Simulation summary

RPBE//r2SCAN+rVV10 predicts that the etch step (*Si)2(*SiH)SiF + H2O2(g) → (*Si)2SiF(OH) + *SiH(OH) (H2O2 breaking the Si-Si dimer bond) on Si(100)(2×1)-H, one H atop each dimer atom (1.18 nm² cell) (remark: not checked against measurements; other bonds change too) has a product energy with respect to the separated reactants of -4.09 eV.